With r²SCAN+rVV10, we obtain for the reaction CH3* + H* → CH4(g) (recombinative desorption) at two bonded surface atoms (Ga-CH3 and N-H) on otherwise clean (10-10)-oriented GaN surface (1.32 nm² cell) a d(C–H) at the TS (bond formed) of 1.37 Å, a d(Ga–C) at the TS (bond cleaved) of 2.20 Å, a d(N–H) at the TS (bond cleaved) of 1.46 Å and a minimum possible magnitude of the imaginary frequency at the saddle point of 1503 cm⁻¹.

Calculations on the reaction AlEt3 → C6H14Al* + H* (by C-H scission; AlEt3 = triethylaluminium) on clean (111) facet of Cu (0.88 nm² cell) with r²SCAN+rVV10 (remark: crowded by its periodic images) yield a dTS(C–H) of the bond cleaved in the reaction of 2.58 Å, a lower bound on the saddle-point imaginary frequency of 496 cm⁻¹ and a ΔZPE‡ relative to the separated reactants of -0.20 eV.

With r²SCAN+rVV10, we obtain for the reaction OctSH → C8H17S* + H* (by C-H scission; OctSH = 1-octanethiol) on clean (110) facet of Mo (1.54 nm² cell) a dTS(C–H) of the bond cleaved in the reaction of 1.44 Å and a lower bound on the saddle-point imaginary frequency of 1061 cm⁻¹.

With r²SCAN+rVV10, we obtain for the reaction AcOH → C2H3O2* + H* (by C-H scission; AcOH = acetic acid) on clean (0001) facet of Ru (1.01 nm² cell) a dTS(C–H) of the bond cleaved in the reaction of 1.41 Å and a lower bound on the saddle-point imaginary frequency of 768 cm⁻¹.

Calculations on the reaction CH3* + H* → CH4(g) (recombinative desorption) at the two atoms of one dimer (Si-CH3 and Ge-H) on otherwise H-covered Si(001)-2×1 (2.36 nm² cell) with r²SCAN+rVV10 (remark: other bonds change too; the surface rearranged as it relaxed) yield a d(C–H) at the TS (bond formed) of 1.42 Å, a d(Si–C) at the TS (bond cleaved) of 2.11 Å, a d(Ge–H) at the TS (bond cleaved) of 2.02 Å and a minimum possible magnitude of the imaginary frequency at the saddle point of 1201 cm⁻¹.

Calculations on the reaction OctSH → C8H17S* + H* (by C-H scission; OctSH = 1-octanethiol) on clean (110) facet of W (1.48 nm² cell) with r²SCAN+rVV10 (remark: crowded by its periodic images) yield a dTS(C–H) of the bond cleaved in the reaction of 1.54 Å and a lower bound on the saddle-point imaginary frequency of 1138 cm⁻¹.

Calculations on the etch step (*Si)2(*SiCl)CCl + HCl(g) → (*Si)(*SiCl)CHCl + *SiCl (HCl breaking the C-Si back bond; C in place of the reacting Si atom) on Cl-Si(100) surface (2×1, 1 Cl on each dimer atom) (1.18 nm² cell) with r²SCAN+rVV10 yield a C-H distance at the transition state (a bond that the reaction forms) of 1.50 Å, a Si-Cl distance at the transition state (a bond that the reaction forms) of 2.69 Å, a scissile H–Cl bond length in the transition structure of 1.58 Å, a scissile C–Si bond length in the transition structure of 2.51 Å and a lower limit on the imaginary-mode frequency νi at the saddle point of 1144 cm⁻¹.

Calculations on the reaction C5H5* → C5H4* + H* (ligand's decomposition on a metal; following CpH → C5H5* + H) on bare Rh(111) (0.99 nm² cell) with r²SCAN+rVV10 (remark: r2SCAN+rVV10's magnetism here may be an artefact) yield a d(C–H) at the TS (bond cleaved) of 1.70 Å and a minimum possible magnitude of the imaginary frequency at the saddle point of 828 cm⁻¹.